Calculated properties

[GGA-PBEsol] polar o-HfO₂ with 18.8% of the cations replaced by Cr and 4.69% of the O sites left vacant as compensation, fully relaxed, single Hf₂₆Cr₆O₆₁ SQS (remark: not checked against measurements): lattice constant a = 5.169 angstrom, lattice constant b = 5.002 angstrom, lattice parameter c = 5.022 angstrom
[GGA-PBEsol] Lu₃SnC (Pm3̄m), relaxed using the r2SCAN functional: ρλ at constant λ = 20.6 ×10⁻¹⁶ Ω m²
[LAK] TlBi₂ (P6/mmm), relaxed using the r2SCAN functional (remark: without dispersion, so weakly bound layers or chains may lie too far apart; the lattice has imaginary phonons at 295 K in one or more functionals): specific Sharvin conductance, (0001) plane = 0.714 ×10¹⁵ S/m², specific Sharvin conductance, (101̄0) plane = 0.593 ×10¹⁵ S/m², specific Sharvin conductance, (112̄0) plane = 0.621 ×10¹⁵ S/m², specific Sharvin conductance, (101̄1) plane = 0.770 ×10¹⁵ S/m²
[PBE0-D3(BJ)/SMD//B3LYP-D4] attack of OH⁻, accompanied by N(CH₃)₄⁺, that cleaves the Si–O bond of Si(OSiH₃)₂F-OSiH₃ (a molecular model of SiO₂) in water, reactants plus 3 explicit H2O, preformed etchant complex conc. 1 M, associative mechanism (remark: this method missed its lab check): activation free energy at 25 °C (largest rise from the reactants or any earlier minimum) = 43.1 kJ mol⁻¹, common logarithm of the transition-state theory (TST) rate per bond per second with 1 molar pre-associated etchant at 25 °C = 5.2
[ωB97X-D3(BJ)] gaseous GaH(PH3)⁺, doublet, cation of: hydrido(phosphine)gallium: r(Ga-H) (center to ligand) = 1.573 angstrom, Ga–P separation = 2.496 angstrom, angle between the Ga–H and Ga–P bonds = 112 °
[B3LYP-D4/C-PCM with no outer waters] [Ga(NH₃)(OH)(H₂O)₄]2+ (solvent: water), singlet octahedral complex: max. harmonic vib. freq. = 3818 cm⁻¹
[CCSD(T)//ωB97X-D3(BJ)] Br⁻ + CoBr⁺ ion-pair channel of gas-phase CoBr₂ under electron impact (remark: not checked against measurements): 0 K thermochemical threshold energy = 8.97 eV
[PBE0-D3(BJ)//ωB97X-D3(BJ)] dissociative electron ionisation of an isolated ZrOBr₂ molecule giving neutral ZrOBr, Br⁺ and 2 outgoing electrons (remark: not checked against measurements): 0 K thermochemical threshold energy = 16.12 eV
[unimolecular rate theory on ωB97M-V//PBE0-D3(BJ)] gaseous Al(CH3)ClI, 10 Pa mixed with 100 Pa of N₂ (remark: this method missed its lab check on main-group rates): log k upper limit (base 10, k in s⁻¹) for total one-step unimolecular decomposition at 100 °C = -31.2, log k upper limit (base 10, k in s⁻¹) for total one-step unimolecular decomposition at 200 °C = -21.0, log k upper limit (base 10, k in s⁻¹) for total one-step unimolecular decomposition at 300 °C = -14.4, log k upper limit (base 10, k in s⁻¹) for total one-step unimolecular decomposition at 400 °C = -9.8, lower-limit temperature for total one-step unimolecular decomposition at 0.01 s⁻¹ = 715 °C
[r²SCAN] amorphous In-Ga-Zn oxide (In:Ga:Zn = 2:1:1), O atom (bonded to 2 In and 1 Ga; 3.39 Å from the defect) at interstitial H (charge -1; as a hydroxyl; nearest metals Ga at 2.4 Å, Zn at 2.6 Å, Ga at 2.6 Å, Ga at 2.6 Å and In at 2.9 Å) (remark: such values missed their lab check; a learned potential made the glass; the structure isn't a minimum in HSE06; metals trap two of the electrons, and in HSE06 such forms are almost never as stable as charge +1; includes a lasting rearrangement of the glass): ¹⁷O quadrupole coupling C_Q (eQV_zz/h) = 4.46 MHz, EFG asymmetry parameter η = 0.28
[CCSD(T)//ωB97X-D3(BJ)] dissociative attachment (e + ReCl → Re + Cl⁻, gas phase) (remark: not checked against measurements; includes a large, rough spin-orbit shift; a ground state's spin is unsure): 0 K thermochemical threshold energy = -0.35 eV
[LDA on r2SCAN geometries] indium(III) phosphide (P6₃mc), 1/3[1̄21̄0](101̄0) slip, interplanar spacing 2.41 Å at the slip plane (remark: not checked against measurements): unstable stacking energy, atoms relaxed only perpendicular to the fault plane = 950 mJ/m²
[PBE0-D3(BJ)//ωB97X-D3(BJ)] TiClBr₂⁻ + Br dissociation channel of electron attachment to an isolated TiClBr₃ molecule (remark: not checked against measurements): 0 K thermochemical threshold energy = 0.95 eV
[ωB97M-V//ωB97X-D3(BJ)] gaseous SnH2Br2, name: dibromodihydridotin: tin 5p content of the orbital containing the added electron in the relaxed negative ion = 37 %, bromine 4p content of the orbital containing the added electron in the relaxed negative ion = 34 %, tin 5s content of the orbital containing the added electron in the relaxed negative ion = 21 %, hydrogen 1s content of the orbital containing the added electron in the relaxed negative ion = 5 %, rms radius of the anion orbital holding the extra electron after geometry relaxation = 2.3 angstrom
[transition-state theory on PBE0-D3(BJ)//ωB97M-V] gas-phase reaction GeH3(nPr) → GeH4 + propene (remark: not checked against measurements): log10 of the high-pressure-limit rate constant in s⁻¹ at 200 °C = -22.4, log10 of the high-pressure-limit rate constant in s⁻¹ at 300 °C = -16.2, log10 of the high-pressure-limit rate constant in s⁻¹ at 400 °C = -11.8
[LC-ωPBE-D3(BJ)/SMD//B3LYP-D4] breaking of the Si-O bond in a cluster model of SiO₂, Si(OH)₂F-OSiH₃, by H₃PO₄ with H₃O⁺ participation in the aqueous phase, reactants plus 3 explicit H2O, preformed etchant complex conc. 1 M, associative mechanism (remark: this method missed its lab check; in ωB97M-V/SMD it lies below a neighboring minimum, so is no barrier from that side): G_rel of the 2nd TS (2 H transfers, T = 25 °C, zero at isolated reactants) = 51.1 kJ mol⁻¹, ΔG‡ for Si-O bond cleavage via TS3 measured from the separated reactants at 25 °C = 59.4 kJ mol⁻¹